DFT results

At the r2SCAN+rVV10 level, an F atom (bonded to Si of the surface; one of 3 alike) of reacted ClF3 (split into Cl (on Si) and 3 × F (on Si)) on Si(100)-(2×1), with one NH2 and one H on each dimer, and every NH2 on the same side of the row (coverage 0.85 per nm²) (remark: other products may be lower) shows a bond length F-Si (to the surface) of 1.62 Å and a height above the adsorbate-free surface's top heavy atom of -1.9 Å.